Calculated properties

the dissociation of gas-phase FSO3H on electron capture into neutral O and a loose fragment complex of overall formula HOSFO⁻ (parent molecule: fluorosulfonic acid) was studied in PBE0-D3(BJ)//ωB97X-D3(BJ) (remark: not checked against measurements), where its Eth (thermochemical, 0 K) equals 2.15 eV. A F dopant on an O site (F_O) in disilicon dinitride oxide (Cmc2_1) (C1-symmetric defect with net charge -1) was studied in r²SCAN, where its F–Si bond length at the defect equals 1.764 Å and its net μ_spin equals 0 μ_B. Within r²SCAN, interstitial H in a non-crystalline In-Ga-Zn mixed oxide (In:Ga:Zn = 1:1:2 by moles of metal) (charge state +1, hydroxyl group, bonds O–Ga 1.93 Å, O–Zn 2.06 Å, O–In 2.31 Å, nearest H···O contact 2.07 Å) (remark: a learned potential made the glass; this method's wavenumbers just missed their lab check) is found to have a ν_O-H (harmonic) of 3439 1/cm, an oxygen–hydrogen bond length of 0.982 Å and a Bader charge of the hydrogen atom of 0.61 e. Within HSE06, Fe on Ti's site in anatase TiO2 (I41/amd) (charge +1, spin 3/2, about D2d symmetry, nucleus: O with 1 Fe at 1.86 Å and 2 Ti at 2.01 to 2.02 Å, 1.86 Å from the atom with the most spin, mean of 4 alike) (remark: a lower, rearranged state exists) is found to have a Fermi contact hyperfine coupling a_iso of ¹⁷O of -4.76 MHz, an A_dip(¹⁷O) (A∥ = A_iso + 2A_dip) of 5.11 MHz, a CQ(¹⁷O) of -6.46 MHz, an electric field gradient asymmetry parameter of 0.23, a net unpaired spin inside the atomic Voronoi polyhedron of 0.018 electrons and an atomic s spin population ρs (PAW sphere) of 0.001 electrons. gaseous GaMe2(AsH3) (name: (arsine)dimethylgallium) was studied in ωB97M-V without VV10//ωB97X-D3(BJ), where its μ_tot equals 2.41 D. Within DLPNO-CCSD(T)/CBS//B3LYP-D4 plus ωB97M-V/SMD solvation, the aqueous cleavage of the Si-N bond of SiH(NH2)2-NHSiH3 (a cluster model of hydrogen-rich nitride or polysilazane) by acid hydrolysis with H3O⁺ (3 further explicit waters, etchant at 1 mol/L, associative path) (remark: this method missed its lab check; in ωB97M-V/SMD it lies below a neighboring minimum, so is no barrier from that side) is found to have a G(TS2) − G(separated reactants) for H transfer at 25 °C of -13.7 kJ mol⁻¹ and a TS3 Gibbs energy vs. free reactants (2 H transfers, 25 °C) of -1.8 kJ mol⁻¹. COOH* dissociation to CO2* + H* at the (0001) surface of ruthenium was studied in harmonic transition-state theory on rev-vdW-DF2 (remark: this method missed its lab check on barriers), where its base-10 logarithm of the forward reaction rate constant in s⁻¹ at 200 °C equals 4.8, its base-10 logarithm of the forward reaction rate constant in s⁻¹ at 300 °C equals 6.2, its base-10 logarithm of the forward reaction rate constant in s⁻¹ at 400 °C equals 7.2 and its log10(k_rev/s⁻¹) at 300 °C, per site at unit coverages equals 3.9. An I atom (bonded to Si of the surface) of reacted HI (split into I (on Si) and H (on Si)) on unpassivated silicon (100) in the p(2×2) tilted-dimer structure (θ = 0.85 nm⁻²) was studied in r²SCAN ΔSCF on r²SCAN+rVV10 geometries (remark: its lab check passed, but had no case like this; other products may be lower), where its I 3d5/2 binding energy (referenced to the vacuum level of the adsorbate-free surface, calibrated to one measured line) equals 624.56 eV. Within ωB97M-V/SMD//B3LYP-D4 with no outer waters, the aqueous species Zn(C4H4NO2)(H2O)5⁺ (octahedral, singlet, ligand bound by 1 amide N; ligand, in any protonation state: succinimidate) is found to have an ε_HOMO of -10.191 eV, a LUMO energy (may be a diffuse state) of 0.429 eV, a Gibbs energy of solvation in a continuum solvent of -320.9 kJ mol⁻¹ and a dipole moment about the center of mass of 10.49 D. a stack of α-In2Se3 (fourfold side down), α-In2Se3 (fourfold side up) and α-In2Se3 (fourfold side down) (bottom to top) in AbBcA CaBbC AbBcA stacking (stacking listed bottom to top, anions in uppercase) was studied in LDA (remark: not checked against measurements), where its average electrostatic potential at the atoms of layer 2 relative to those of layer 1 (layers numbered from the bottom) equals 3.1 mV and its average electrostatic potential at the atoms of layer 3 relative to those of layer 2 (layers numbered from the bottom) equals -18.1 mV. Within r²SCAN on HSE06 geometries, the O–B complex (O_C–B_C) in 4H-silicon carbide (4H polytype, charge 0, spin 1/2, on the hexagonal site of C and the quasi-cubic site of C, about Cs symmetry, nucleus: Si with 4 C at 1.88 to 1.89 Å, 2.91 Å from the atom with the most spin) (remark: the isotropic part lacks core polarization) is found to have a ²⁹Si isotropic hyperfine coupling constant of -23.6 MHz and a ²⁹Si anisotropic HFCC A_aniso (A∥ = A_iso + 2A_aniso) of -2.38 MHz. Within PBEsol, the band of the Si-N stretch of NH2 bonded to Si (mixed with the motion of the slab's own bonds; one mode per cell) at the reacting site after the step N-MoF5* + NH3 → N-MoF4(NH2)* + HF (earlier: MoF6 binds at N-H and loses F as HF; one surface proton had also moved) on β-Si3N4(0001) with 6.0 NH2 and 6.0 NH per nm² (1.5 nm² cell) (remark: the product may have lower forms) is found to have a mean bond distance of the stretching bonds of 1.729 Å.